DFT results

| formula | space group | method | mean distance from the Zn site to its first shell of neighbours [Å] |
|---|---|---|---|
| SnZnSeTe | Pm | GGA-PBEsol | 2.394 |
| Zn3In2GeO8 | #8 | GGA-PBEsol | 2.007 |